Relaxed structures from a DFT study of N on Si's site at the Si core of the basal 90° Shockley partial in SiC (P63mc)

They can include metastable forms and reference structures, such as a clean host or a free molecule. Learned potentials proposed many of the starting structures, and made any amorphous part.

The defect in the dipole's cell (C448NSi447, net moment 1 μB), relaxed in r2SCAN:
896
Lattice="19.5304 -20.1947 -1.4829 17.7455 20.1947 1.5496 0 0 12.3107" pbc="T T T"
C 7.012 -2.979 -0.085
Si 5.333 -2.253 -0.103
C 19.097 -17.969 -0.024
Si 20.895 -17.344 -0.028
C 15.686 -15.425 -0.003
C 20.978 -15.449 -0.006
Si 17.459 -14.801 -0.001
Si 22.772 -14.824 -0.001
C 17.498 -12.907 0.017
C 22.813 -12.918 0.024
Si 15.735 -12.276 0.02
Si 21.04 -12.282 0.022
Si 26.387 -12.313 0.046
C 10.428 -10.418 0.024
C 15.737 -10.396 0.036
C 21.054 -10.385 0.04
Si 13.963 -9.781 0.035
Si 19.274 -9.755 0.042
Si 24.621 -9.741 0.048
C 8.65 -7.953 0.003
Si 10.423 -7.359 0.037
C 31.827 -5.33 0.041
Si 6.937 -4.853 -0.034
Si 28.197 -4.587 0.045
C 33.752 -2.82 0.009
C 28.196 -2.616 0.02
Si 31.99 -2.161 0.003
C 26.399 -10.395 0.052
C 13.944 -7.902 0.052
C 19.257 -7.858 0.059
C 24.621 -7.822 0.062
C 29.981 -7.839 0.06
Si 15.7 -7.259 0.06
Si 21.03 -7.221 0.063
Si 26.405 -7.171 0.063
C 10.416 -5.51 0.061
C 15.65 -5.375 0.082
C 20.982 -5.329 0.08
C 26.395 -5.244 0.074
Si 12.143 -4.821 0.083
Si 17.399 -4.725 0.085
Si 22.756 -4.679 0.083
C 12.087 -2.935 0.13
C 17.283 -2.833 0.105
C 22.653 -2.788 0.098
Si 15.485 -2.219 0.118
Si 20.814 -2.179 0.099
Si 26.253 -2.072 0.124
C 15.253 -0.334 0.143
C 20.581 -0.299 0.114
Si 18.771 0.325 0.112
Si 10.323 -2.409 0.155
Si 13.426 0.277 0.192
Si 24.072 0.371 0.165
C 25.864 -0.227 0.264
C 9.897 -0.575 0.45
C 8.309 -0.559 1.099
C 4.438 -2.875 1.448
Si 7.892 -2.392 1.441
C 2.926 -0.317 1.418
C 29.644 -0.199 1.372
Si 4.755 0.293 1.368
C 4.933 2.185 1.432
Si 6.773 2.768 1.439
Si 18.237 -17.333 1.519
C 23.652 -15.469 1.534
C 18.322 -15.441 1.536
Si 14.827 -14.779 1.538
Si 20.105 -14.81 1.537
Si 7.769 -7.351 1.536
C 7.782 -5.495 1.52
C 31.011 -2.767 1.548
Si 2.713 -2.213 1.454
Si 34.677 -2.189 1.54
Si 29.224 -2.056 1.525
C 34.881 -0.293 1.515
Si 36.681 0.333 1.515
Si 31.424 0.381 1.467
C 31.587 2.272 1.524
Si 33.358 2.881 1.53
Si 28.165 3.024 1.544
C 6.816 4.677 1.494
Si 29.945 5.45 1.55
Si 10.432 10.43 1.547
Si 15.777 10.405 1.549
Si 21.089 10.397 1.549
C 15.803 12.307 1.532
C 21.101 12.284 1.531
Si 17.587 12.93 1.527
Si 22.873 12.888 1.532
Si 12.249 12.964 1.535
C 17.648 14.823 1.508
C 22.91 14.764 1.51
Si 14.109 15.478 1.512
Si 19.437 15.452 1.502
C 19.556 17.35 1.472
Si 17.812 17.995 1.477
C 14.854 -12.896 1.555
C 20.149 -12.91 1.558
C 25.485 -12.944 1.577
Si 13.089 -12.275 1.557
Si 18.381 -12.281 1.56
Si 23.711 -12.291 1.568
C 13.088 -10.408 1.571
C 18.39 -10.391 1.577
C 23.726 -10.383 1.584
Si 11.313 -9.81 1.567
Si 16.614 -9.764 1.579
Si 21.944 -9.748 1.584
Si 27.292 -9.745 1.594
C 11.304 -7.948 1.577
C 16.593 -7.874 1.596
C 21.933 -7.844 1.6
C 27.299 -7.815 1.601
Si 13.057 -7.3 1.593
Si 18.357 -7.239 1.601
Si 23.712 -7.202 1.605
Si 29.086 -7.176 1.594
C 13.024 -5.426 1.618
C 18.303 -5.351 1.62
C 23.675 -5.303 1.622
C 29.103 -5.243 1.586
Si 9.545 -4.919 1.601
Si 14.758 -4.753 1.626
Si 20.064 -4.707 1.622
Si 30.934 -4.668 1.573
Si 25.456 -4.639 1.626
C 19.946 -2.816 1.637
Si 18.134 -2.199 1.642
Si 23.5 -2.149 1.649
C 10.507 2.083 1.646
C 15.933 2.202 1.639
C 21.243 2.232 1.62
C 26.427 2.39 1.632
Si 12.3 2.767 1.643
Si 17.695 2.839 1.623
Si 22.98 2.876 1.606
C 12.233 4.67 1.6
C 17.61 4.727 1.596
C 22.917 4.759 1.584
C 28.173 4.871 1.552
Si 8.623 5.286 1.56
Si 14.017 5.33 1.596
Si 19.376 5.366 1.586
Si 24.658 5.432 1.587
C 8.633 7.218 1.554
C 13.99 7.237 1.573
C 19.338 7.258 1.569
C 24.64 7.301 1.573
C 29.951 7.319 1.565
Si 12.203 7.86 1.567
Si 17.557 7.88 1.569
Si 22.866 7.891 1.564
Si 28.177 7.919 1.566
C 12.209 9.772 1.551
C 17.551 9.77 1.552
C 22.855 9.764 1.553
Si 26.397 10.379 1.563
C 9.559 -3.088 1.665
C 14.657 -2.86 1.656
C 25.365 -2.74 1.657
Si 12.871 -2.262 1.678
C 17.916 -0.315 1.652
C 23.229 -0.274 1.692
Si 16.104 0.309 1.671
Si 21.422 0.342 1.652
C 12.578 -0.379 1.759
Si 10.705 0.184 1.89
Si 26.631 0.545 1.87
Si 7.491 0.207 2.747
Si 28.826 0.544 2.85
C 5.618 -0.359 2.877
Si 6.937 -4.853 3.044
C 7.012 -2.979 2.993
Si 5.334 -2.253 2.975
C 32.233 -0.267 3.023
Si 2.068 0.322 2.968
Si 34.029 0.347 3.049
C 7.681 2.105 2.968
C 2.234 2.214 2.989
Si 4.05 2.827 2.98
Si 5.926 5.334 3.035
C 20.291 14.808 3.045
Si 22.072 15.423 3.041
Si 16.783 15.464 3.045
C 16.901 17.361 3.023
C 19.092 -17.97 3.057
Si 20.893 -17.345 3.051
C 15.68 -15.429 3.075
C 20.977 -15.45 3.073
Si 17.454 -14.803 3.078
Si 22.771 -14.825 3.077
C 17.496 -12.908 3.096
C 22.812 -12.918 3.102
Si 15.732 -12.279 3.098
Si 21.039 -12.283 3.101
Si 26.387 -12.312 3.123
C 10.428 -10.42 3.103
C 15.736 -10.398 3.115
C 21.053 -10.386 3.119
C 26.399 -10.393 3.13
Si 13.963 -9.783 3.115
Si 19.273 -9.756 3.12
Si 24.62 -9.741 3.128
C 8.65 -7.953 3.081
C 13.945 -7.903 3.13
C 19.255 -7.859 3.138
C 24.618 -7.822 3.143
C 29.977 -7.83 3.133
Si 10.423 -7.359 3.115
Si 15.701 -7.259 3.139
Si 21.027 -7.223 3.142
Si 26.403 -7.173 3.144
C 10.416 -5.51 3.138
C 31.819 -5.323 3.113
Si 28.186 -4.578 3.12
C 33.74 -2.816 3.083
C 28.175 -2.604 3.093
Si 31.971 -2.156 3.076
C 34.198 2.237 3.068
C 28.999 2.392 3.065
Si 9.541 2.691 3.137
Si 30.76 2.939 3.066
C 9.524 4.625 3.116
C 14.932 4.709 3.14
C 20.268 4.743 3.128
C 25.539 4.835 3.128
C 30.806 4.813 3.084
Si 11.317 5.294 3.129
Si 16.705 5.354 3.131
Si 22.021 5.39 3.116
Si 27.295 5.466 3.098
C 11.308 7.218 3.108
C 16.669 7.252 3.111
C 21.991 7.273 3.105
C 27.292 7.326 3.104
Si 9.528 7.863 3.094
Si 14.883 7.871 3.109
Si 20.216 7.887 3.105
Si 25.517 7.914 3.109
C 9.536 9.785 3.084
C 14.883 9.77 3.091
C 20.207 9.77 3.091
C 25.51 9.773 3.102
Si 13.107 10.411 3.087
Si 18.438 10.405 3.088
Si 23.737 10.386 3.091
C 13.132 12.322 3.075
C 18.459 12.3 3.069
C 23.74 12.259 3.075
Si 14.924 12.94 3.069
Si 20.236 12.919 3.066
C 14.983 14.836 3.053
C 15.652 -5.374 3.161
C 20.975 -5.332 3.16
C 26.39 -5.252 3.158
Si 12.143 -4.821 3.161
Si 17.401 -4.724 3.164
Si 22.745 -4.684 3.165
C 12.087 -2.935 3.207
C 17.288 -2.832 3.185
C 22.626 -2.794 3.187
Si 10.323 -2.409 3.232
Si 15.488 -2.218 3.196
Si 20.798 -2.179 3.18
Si 26.23 -2.068 3.205
C 15.257 -0.334 3.222
C 20.561 -0.298 3.183
Si 18.762 0.326 3.185
Si 24.039 0.381 3.229
C 13.242 2.169 3.193
C 18.595 2.218 3.164
C 23.857 2.27 3.152
Si 15.015 2.817 3.174
Si 20.344 2.857 3.15
Si 25.56 2.974 3.163
Si 13.428 0.277 3.271
C 25.833 -0.212 3.369
C 9.897 -0.575 3.528
C 8.309 -0.559 4.177
C 29.592 -0.199 4.44
Si 4.756 0.293 4.446
C 4.438 -2.875 4.526
Si 7.892 -2.392 4.518
Si 2.714 -2.213 4.532
C 2.928 -0.317 4.495
Si 31.384 0.381 4.541
C 4.933 2.184 4.51
Si 6.774 2.768 4.516
C 18 19.892 4.537
Si 18.229 -17.336 4.598
C 23.652 -15.47 4.611
C 18.317 -15.443 4.614
Si 14.819 -14.786 4.617
Si 20.102 -14.811 4.615
C 14.85 -12.902 4.633
C 20.147 -12.911 4.636
Si 13.085 -12.282 4.636
Si 18.379 -12.282 4.639
Si 23.71 -12.291 4.646
C 13.086 -10.413 4.65
Si 11.313 -9.811 4.645
Si 7.769 -7.351 4.614
C 7.782 -5.495 4.598
Si 30.928 -4.666 4.648
C 30.999 -2.766 4.622
Si 34.668 -2.188 4.616
Si 29.206 -2.058 4.599
C 34.861 -0.293 4.597
Si 36.671 0.333 4.596
C 31.571 2.268 4.6
Si 33.346 2.877 4.607
Si 28.153 3.012 4.62
C 6.816 4.676 4.572
C 28.17 4.861 4.628
Si 8.623 5.286 4.637
Si 29.94 5.443 4.627
C 8.633 7.218 4.632
C 19.336 7.263 4.647
C 24.639 7.306 4.65
C 29.95 7.313 4.642
Si 12.202 7.861 4.644
Si 17.555 7.881 4.647
Si 22.865 7.9 4.643
Si 28.177 7.915 4.646
C 12.207 9.774 4.628
C 17.55 9.772 4.63
C 22.856 9.77 4.632
Si 10.43 10.434 4.622
Si 15.777 10.406 4.627
Si 21.088 10.399 4.627
Si 26.397 10.379 4.641
C 15.803 12.307 4.61
C 21.101 12.285 4.609
Si 17.587 12.932 4.605
Si 22.873 12.887 4.61
Si 12.246 12.969 4.61
C 17.648 14.824 4.587
C 22.911 14.764 4.588
Si 14.104 15.481 4.588
Si 19.438 15.453 4.58
C 19.556 17.35 4.551
Si 17.812 17.996 4.556
C 25.485 -12.944 4.655
C 18.39 -10.392 4.656
C 23.726 -10.384 4.662
Si 16.614 -9.765 4.657
Si 21.944 -9.747 4.662
Si 27.292 -9.745 4.673
C 11.304 -7.949 4.654
C 16.594 -7.874 4.675
C 21.933 -7.841 4.679
C 27.298 -7.815 4.681
Si 13.057 -7.3 4.671
Si 18.359 -7.237 4.68
Si 23.71 -7.195 4.686
Si 29.084 -7.175 4.67
C 13.024 -5.426 4.696
C 18.306 -5.348 4.7
C 23.67 -5.29 4.707
C 29.098 -5.24 4.66
Si 9.545 -4.919 4.678
Si 14.758 -4.752 4.704
Si 20.066 -4.701 4.705
Si 25.452 -4.635 4.707
C 9.559 -3.088 4.742
C 14.656 -2.859 4.733
C 19.951 -2.807 4.728
C 25.352 -2.737 4.74
Si 18.136 -2.196 4.726
Si 23.487 -2.14 4.726
C 17.925 -0.311 4.736
C 23.165 -0.273 4.712
Si 21.388 0.351 4.72
C 10.507 2.084 4.724
C 15.932 2.202 4.717
C 21.23 2.242 4.693
C 26.411 2.396 4.711
Si 12.301 2.768 4.72
Si 17.692 2.84 4.7
Si 22.963 2.9 4.668
C 12.234 4.67 4.677
C 17.608 4.729 4.674
C 22.907 4.779 4.657
Si 14.017 5.33 4.673
Si 19.371 5.372 4.664
Si 24.654 5.438 4.661
C 13.99 7.238 4.651
Si 12.871 -2.261 4.755
C 12.578 -0.379 4.837
Si 16.107 0.31 4.752
Si 10.705 0.184 4.967
Si 26.575 0.554 4.982
Si 7.491 0.207 5.825
Si 28.758 0.527 5.934
C 5.618 -0.359 5.955
Si 2.068 0.322 6.043
C 7.682 2.105 6.045
C 19.093 -17.971 6.131
Si 20.893 -17.345 6.127
C 20.977 -15.45 6.149
Si 6.937 -4.853 6.121
C 7.012 -2.979 6.07
Si 5.334 -2.253 6.053
Si 31.962 -2.158 6.15
C 32.179 -0.267 6.111
Si 34.001 0.346 6.133
C 2.234 2.214 6.066
C 34.184 2.234 6.147
C 28.982 2.369 6.141
Si 4.05 2.827 6.057
Si 30.74 2.928 6.143
Si 5.926 5.334 6.112
C 13.131 12.323 6.149
C 18.459 12.3 6.147
Si 14.923 12.942 6.145
Si 20.236 12.919 6.144
C 14.981 14.838 6.128
C 20.292 14.808 6.123
Si 22.072 15.423 6.118
Si 16.781 15.465 6.122
C 16.895 17.363 6.1
C 15.672 -15.435 6.153
Si 17.449 -14.806 6.156
Si 22.771 -14.825 6.154
C 17.493 -12.911 6.174
C 22.812 -12.918 6.179
Si 15.729 -12.283 6.176
Si 21.039 -12.282 6.179
Si 26.387 -12.313 6.201
C 10.428 -10.422 6.18
C 15.735 -10.401 6.192
C 21.054 -10.384 6.197
C 26.399 -10.395 6.207
Si 13.962 -9.784 6.191
Si 19.276 -9.753 6.198
Si 24.621 -9.741 6.205
C 8.65 -7.954 6.159
C 13.945 -7.903 6.207
C 19.26 -7.853 6.216
C 24.62 -7.821 6.219
C 29.98 -7.838 6.204
Si 10.423 -7.359 6.192
Si 15.701 -7.258 6.216
Si 21.034 -7.213 6.22
Si 26.403 -7.17 6.225
C 10.415 -5.51 6.216
C 15.651 -5.374 6.238
C 20.988 -5.314 6.241
C 31.82 -5.324 6.186
C 26.388 -5.243 6.241
Si 12.143 -4.821 6.238
Si 17.4 -4.723 6.242
Si 28.183 -4.582 6.197
C 33.734 -2.812 6.158
C 28.166 -2.608 6.171
Si 23.939 0.405 6.224
C 18.592 2.222 6.243
C 23.831 2.291 6.197
Si 9.541 2.691 6.215
Si 20.336 2.867 6.227
Si 25.541 2.984 6.234
C 9.524 4.625 6.194
C 14.932 4.71 6.218
C 20.265 4.75 6.206
C 25.532 4.839 6.206
C 30.797 4.802 6.162
Si 11.317 5.294 6.207
Si 16.705 5.355 6.21
Si 22.016 5.4 6.192
Si 27.294 5.45 6.18
C 11.308 7.218 6.185
C 16.669 7.253 6.189
C 21.99 7.28 6.184
C 27.293 7.314 6.184
Si 9.528 7.863 6.171
Si 14.883 7.871 6.187
Si 20.214 7.89 6.184
Si 25.519 7.911 6.187
C 9.536 9.785 6.16
C 14.883 9.77 6.168
C 20.206 9.772 6.169
C 25.512 9.771 6.18
Si 13.106 10.412 6.164
Si 18.437 10.406 6.166
Si 23.738 10.386 6.17
C 23.741 12.259 6.154
Si 22.76 -4.651 6.26
C 12.086 -2.935 6.285
C 17.284 -2.831 6.263
C 22.658 -2.732 6.303
Si 10.323 -2.409 6.31
Si 15.486 -2.218 6.274
Si 20.81 -2.162 6.274
Si 26.208 -2.052 6.283
C 15.256 -0.333 6.3
C 20.588 -0.282 6.286
Si 13.427 0.278 6.348
Si 18.771 0.331 6.275
C 13.242 2.17 6.271
Si 15.015 2.818 6.252
C 25.698 -0.214 6.428
C 9.897 -0.575 6.605
C 8.309 -0.559 7.255
Si 4.756 0.293 7.523
C 4.438 -2.875 7.603
Si 7.892 -2.392 7.596
Si 2.714 -2.213 7.609
C 2.928 -0.318 7.572
C 29.451 -0.204 7.571
Si 31.325 0.38 7.639
C 4.933 2.184 7.587
Si 6.774 2.768 7.594
C 6.816 4.677 7.649
C 19.555 17.35 7.628
Si 17.811 17.995 7.632
C 18.001 19.891 7.611
Si 18.232 -17.336 7.672
C 23.652 -15.47 7.688
C 18.319 -15.443 7.689
Si 14.811 -14.796 7.695
Si 20.103 -14.811 7.691
C 14.846 -12.908 7.711
C 20.148 -12.91 7.713
C 25.486 -12.944 7.732
Si 13.083 -12.282 7.711
Si 18.379 -12.281 7.714
Si 23.711 -12.291 7.723
C 13.086 -10.414 7.725
C 18.39 -10.39 7.732
C 23.727 -10.383 7.739
Si 11.313 -9.811 7.722
Si 16.615 -9.764 7.733
Si 21.947 -9.744 7.739
Si 27.292 -9.748 7.749
C 11.304 -7.949 7.732
Si 7.769 -7.352 7.691
Si 13.057 -7.3 7.747
Si 29.09 -7.189 7.74
C 7.782 -5.496 7.675
C 29.112 -5.269 7.724
Si 30.933 -4.673 7.722
C 31.007 -2.767 7.694
Si 34.669 -2.189 7.691
Si 29.211 -2.095 7.68
C 34.867 -0.295 7.663
Si 36.673 0.332 7.667
C 31.547 2.261 7.683
Si 22.952 2.921 7.716
Si 28.127 2.941 7.708
Si 33.332 2.871 7.688
C 22.906 4.788 7.731
C 28.158 4.814 7.712
Si 8.623 5.286 7.715
Si 19.372 5.371 7.746
Si 24.652 5.44 7.739
Si 29.926 5.422 7.707
C 8.633 7.218 7.709
C 13.99 7.237 7.729
C 19.337 7.263 7.727
C 24.639 7.305 7.728
C 29.944 7.299 7.721
Si 12.203 7.86 7.722
Si 17.556 7.881 7.726
Si 22.864 7.897 7.725
Si 28.175 7.913 7.722
C 12.208 9.772 7.705
C 17.55 9.772 7.708
C 22.855 9.768 7.712
Si 10.432 10.431 7.697
Si 15.777 10.406 7.704
Si 21.088 10.399 7.706
Si 26.398 10.377 7.719
C 15.803 12.308 7.687
C 21.101 12.285 7.687
Si 17.586 12.932 7.683
Si 22.873 12.887 7.688
Si 12.247 12.967 7.685
C 17.647 14.824 7.664
C 22.911 14.764 7.666
Si 14.103 15.482 7.663
Si 19.437 15.452 7.657
C 16.594 -7.874 7.751
C 21.939 -7.835 7.756
C 27.302 -7.821 7.755
Si 18.359 -7.236 7.757
Si 23.72 -7.189 7.761
C 13.023 -5.426 7.773
C 18.305 -5.348 7.777
C 23.691 -5.28 7.783
Si 9.545 -4.919 7.756
Si 14.757 -4.752 7.781
Si 20.064 -4.699 7.782
Si 25.474 -4.61 7.802
C 9.559 -3.088 7.82
C 14.655 -2.859 7.811
C 19.944 -2.808 7.801
Si 12.87 -2.261 7.833
Si 18.132 -2.195 7.803
C 17.919 -0.311 7.814
Si 16.105 0.31 7.829
Si 21.412 0.391 7.837
C 10.507 2.084 7.802
C 15.933 2.203 7.796
C 21.221 2.266 7.771
C 26.38 2.357 7.784
Si 12.301 2.768 7.798
Si 17.693 2.841 7.781
C 12.234 4.67 7.755
C 17.609 4.729 7.753
Si 14.017 5.33 7.751
C 25.419 -2.677 7.868
Si 23.537 -2.052 7.865
C 12.577 -0.379 7.914
C 23.236 -0.107 7.867
Si 10.704 0.184 8.045
Si 25.888 0.598 8.109
N 24.192 0.72 8.761
Si 7.491 0.207 8.903
C 5.618 -0.359 9.033
C 7.012 -2.979 9.148
Si 5.334 -2.253 9.13
Si 2.068 0.321 9.12
C 7.681 2.105 9.123
C 2.234 2.214 9.142
Si 4.05 2.827 9.134
C 19.095 -17.97 9.207
Si 20.894 -17.345 9.203
C 15.68 -15.43 9.229
C 20.978 -15.45 9.226
Si 17.454 -14.803 9.231
Si 22.771 -14.824 9.231
C 17.495 -12.908 9.249
C 8.65 -7.953 9.236
Si 6.937 -4.853 9.199
C 33.741 -2.816 9.236
Si 31.972 -2.162 9.228
C 32.212 -0.272 9.164
Si 34.018 0.343 9.194
Si 28.729 0.411 9.177
C 23.86 2.179 9.179
C 34.19 2.233 9.219
C 28.938 2.296 9.246
Si 30.715 2.897 9.231
C 30.782 4.781 9.244
Si 5.926 5.333 9.19
Si 9.529 7.863 9.248
C 9.538 9.784 9.237
C 14.883 9.77 9.246
C 20.208 9.768 9.247
Si 13.106 10.411 9.241
Si 18.438 10.404 9.243
Si 23.738 10.385 9.249
C 13.131 12.322 9.226
C 18.459 12.299 9.224
C 23.741 12.258 9.232
Si 14.923 12.942 9.222
Si 20.236 12.919 9.222
C 14.98 14.838 9.204
C 20.291 14.808 9.2
Si 22.072 15.422 9.196
Si 16.781 15.464 9.199
C 16.895 17.362 9.176
C 22.812 -12.918 9.256
Si 15.731 -12.28 9.25
Si 21.04 -12.281 9.255
Si 26.387 -12.314 9.279
C 10.428 -10.421 9.257
C 15.736 -10.399 9.267
C 21.055 -10.383 9.273
C 26.4 -10.395 9.285
Si 13.963 -9.783 9.267
Si 19.276 -9.753 9.274
Si 24.621 -9.741 9.282
C 13.945 -7.903 9.284
C 19.26 -7.855 9.292
C 24.624 -7.822 9.295
C 29.979 -7.837 9.286
Si 10.422 -7.359 9.27
Si 15.701 -7.258 9.293
Si 21.033 -7.215 9.297
Si 26.409 -7.177 9.298
C 10.415 -5.51 9.293
C 15.65 -5.374 9.315
C 20.985 -5.321 9.315
C 26.414 -5.258 9.312
C 31.822 -5.328 9.264
Si 12.142 -4.821 9.316
Si 17.399 -4.724 9.319
Si 22.757 -4.662 9.319
Si 28.236 -4.637 9.279
C 17.283 -2.832 9.339
C 22.643 -2.765 9.343
C 28.296 -2.735 9.26
Si 20.807 -2.168 9.339
C 13.242 2.169 9.349
C 18.597 2.221 9.323
Si 9.541 2.691 9.293
Si 15.015 2.818 9.331
Si 20.344 2.864 9.314
Si 25.552 2.992 9.319
C 9.524 4.625 9.272
C 14.932 4.709 9.296
C 20.267 4.746 9.29
C 25.528 4.837 9.285
Si 11.317 5.294 9.284
Si 16.705 5.354 9.289
Si 22.025 5.379 9.279
Si 27.295 5.452 9.251
C 11.309 7.217 9.263
C 16.669 7.252 9.267
C 21.993 7.266 9.267
C 27.29 7.315 9.257
Si 14.883 7.871 9.264
Si 20.217 7.884 9.264
Si 25.516 7.909 9.266
C 25.511 9.77 9.259
C 12.086 -2.935 9.362
Si 10.322 -2.409 9.387
Si 15.485 -2.218 9.352
Si 26.495 -2.076 9.359
C 15.255 -0.333 9.377
C 20.57 -0.29 9.35
C 26.905 -0.204 9.429
Si 13.427 0.277 9.426
Si 18.767 0.329 9.351
C 9.897 -0.575 9.683
C 8.309 -0.559 10.332
C 2.928 -0.317 10.649
Si 4.756 0.293 10.6
Si 18.238 -17.333 10.75
C 4.438 -2.875 10.681
Si 7.892 -2.392 10.674
Si 2.713 -2.213 10.686
C 34.873 -0.294 10.737
C 29.664 -0.237 10.65
Si 36.677 0.332 10.743
Si 31.421 0.368 10.715
C 4.933 2.184 10.665
Si 6.774 2.768 10.671
C 6.816 4.677 10.727
C 17.647 14.823 10.741
C 22.91 14.764 10.743
Si 14.105 15.48 10.742
Si 19.437 15.452 10.735
C 19.555 17.35 10.705
Si 17.811 17.995 10.709
C 18.001 19.891 10.685
C 23.652 -15.469 10.766
C 18.322 -15.44 10.767
Si 14.831 -14.775 10.772
Si 20.105 -14.81 10.769
C 14.856 -12.894 10.789
C 20.149 -12.909 10.79
C 25.486 -12.944 10.81
Si 13.089 -12.276 10.789
Si 18.381 -12.28 10.791
Si 23.711 -12.291 10.801
C 13.087 -10.409 10.803
C 18.39 -10.391 10.809
C 23.727 -10.383 10.816
Si 11.313 -9.81 10.799
Si 16.614 -9.764 10.81
Si 21.946 -9.745 10.816
Si 27.293 -9.749 10.828
C 11.304 -7.948 10.809
C 16.593 -7.874 10.828
C 21.939 -7.837 10.832
C 27.303 -7.821 10.835
Si 7.769 -7.351 10.769
Si 13.057 -7.3 10.825
Si 18.358 -7.237 10.834
Si 23.72 -7.191 10.836
Si 29.093 -7.191 10.833
C 7.782 -5.495 10.753
C 23.691 -5.283 10.849
C 29.119 -5.272 10.83
Si 9.545 -4.919 10.834
Si 30.946 -4.683 10.81
Si 25.48 -4.613 10.844
C 31.039 -2.787 10.791
C 25.432 -2.682 10.849
Si 34.673 -2.189 10.77
Si 29.265 -2.098 10.779
C 21.237 2.223 10.849
C 31.574 2.261 10.758
Si 22.994 2.785 10.809
Si 33.348 2.876 10.761
Si 28.149 3.01 10.79
C 12.233 4.67 10.833
C 17.609 4.728 10.832
C 22.931 4.708 10.795
C 28.168 4.859 10.785
Si 8.623 5.286 10.793
Si 14.017 5.33 10.829
Si 19.373 5.368 10.824
Si 24.654 5.424 10.823
Si 29.938 5.441 10.786
C 8.634 7.218 10.787
C 13.99 7.237 10.806
C 19.336 7.259 10.805
C 24.637 7.295 10.807
C 29.949 7.312 10.798
Si 12.203 7.86 10.8
Si 17.556 7.88 10.803
Si 22.867 7.894 10.801
Si 28.176 7.915 10.798
C 12.208 9.772 10.783
C 17.551 9.771 10.785
C 22.856 9.765 10.789
Si 10.432 10.431 10.777
Si 15.777 10.406 10.782
Si 21.089 10.397 10.783
Si 26.397 10.378 10.796
C 15.802 12.307 10.764
C 21.101 12.283 10.765
Si 17.586 12.93 10.76
Si 22.873 12.887 10.765
Si 12.247 12.965 10.763
C 13.023 -5.426 10.851
C 18.305 -5.349 10.853
Si 14.757 -4.753 10.859
Si 20.065 -4.703 10.856
C 9.559 -3.088 10.898
C 14.655 -2.86 10.889
C 19.946 -2.811 10.873
Si 12.87 -2.261 10.911
Si 18.133 -2.197 10.878
Si 23.542 -2.122 10.857
C 17.918 -0.313 10.89
Si 16.105 0.309 10.907
Si 21.432 0.34 10.876
C 10.506 2.084 10.879
C 15.933 2.202 10.874
C 26.405 2.384 10.871
Si 12.3 2.767 10.876
Si 17.695 2.839 10.86
C 12.576 -0.379 10.992
C 23.179 -0.321 11.037
Si 10.704 0.184 11.122
Si 26.737 0.569 11.148
Si 7.49 0.207 11.981
C 5.617 -0.359 12.111
Si 28.875 0.563 12.132
Si 2.068 0.322 12.198
C 7.681 2.105 12.201
C 2.234 2.214 12.22
Si 4.05 2.827 12.212
C 32.256 -0.273 12.256
Si 34.041 0.344 12.281
C 34.2 2.236 12.297
C 29.023 2.415 12.308
Si 30.772 2.951 12.304
C 9.524 4.625 12.349
C 30.813 4.821 12.319
Si 5.926 5.334 12.267
Si 22.034 5.357 12.343
Si 27.294 5.464 12.332
C 11.309 7.217 12.341
C 16.669 7.252 12.345
C 21.997 7.252 12.335
C 27.291 7.324 12.336
Si 9.529 7.863 12.327
Si 14.883 7.871 12.342
Si 20.221 7.879 12.338
Si 25.516 7.91 12.342
C 9.538 9.784 12.317
C 14.883 9.77 12.324
C 20.209 9.764 12.324
C 25.51 9.771 12.335
Si 13.106 10.411 12.32
Si 18.439 10.402 12.321
Si 23.738 10.386 12.325
C 13.131 12.322 12.306
C 18.46 12.298 12.302
C 23.741 12.259 12.309
Si 14.923 12.94 12.301
Si 20.236 12.919 12.299
C 14.981 14.837 12.283
C 20.291 14.808 12.278
Si 22.072 15.423 12.273
Si 16.782 15.464 12.277
C 16.898 17.361 12.254
C 13.241 2.169 12.427
C 18.601 2.216 12.399
C 23.867 2.251 12.389
Si 9.541 2.691 12.37
Si 15.014 2.817 12.408
Si 20.354 2.848 12.387
Si 25.559 2.972 12.404
C 14.931 4.709 12.373
C 20.273 4.734 12.361
C 25.539 4.832 12.364
Si 11.317 5.294 12.362
Si 16.705 5.354 12.366
C 18.001 19.892 13.765
